Calculated properties

Crystal; Symmetry; System; Functional; Result
tetragonal MgSnO₂; P4mm; -; r2SCAN+D3(BJ); computed smallest valence-to-conduction band gap at the same k-point 2.494 eV
SnGe3Se4; -; sheet; PBE+SOC; effective mass of electrons 0.20 mₑ